Computed values

When Cs₂GeI₄ (#139) is calculated with r2SCAN+rVV10 shifted to the HSE06 gap, the refractive index extrapolated to infinite wavelength is 2.45, the optical dielectric constant is 6.01, the RI at 589 nm is 2.72, the double refraction at long wavelengths is 0.469, the birefringence Δn at 589 nm is 0.669 and the E_onset (direct absorption, α = 1/μm) is 1.35 eV.